Simulation summary

Task: estimate the r²SCAN-D4 on a saddle from the learned potential OrbMol-v2 result for the homogeneous gas reaction VOCl3 + BH3 → VH(BH2O)Cl3 (addition route) (remark: not checked against measurements; DFT didn't confirm this saddle).
Answer: relative electronic energy of the singlet TS for step 1 of 2 (separated reactants taken as zero) -37.0 kJ mol⁻¹

Task: estimate the PW6B95-D3(BJ) on a saddle from the learned potential OrbMol-v2 result for the abstraction reaction SiH3N(CH3)2 + Cl → SiH2N(CH3)2 + HCl in the gas phase (remark: not checked against measurements; DFT didn't confirm this saddle).
Answer: electronic energy of the doublet transition state relative to the separated reactants -12.3 kJ mol⁻¹

Q: What does ωB97M-V on a saddle from the learned potential OrbMol-v2 give for the homogeneous gas-phase protolytic reaction between IrF6 and HCl producing IrClF5 and HF (remark: not checked against measurements; DFT didn't confirm this saddle; strong spin-orbit coupling is left out)?
A: The transition-state electronic energy relative to the separated reactants (quartet path, step 1 of 2) is 26.9 kJ/mol.

Task: estimate the PBE0-D3(BJ) on a saddle from the learned potential OrbMol-v2 result for the gas-phase abstraction MoH2Cp2 + H → MoHCp2 + H2 (remark: not checked against measurements; DFT didn't confirm this saddle).
Answer: electronic energy of the doublet transition state relative to the separated reactants -19.8 kJ mol⁻¹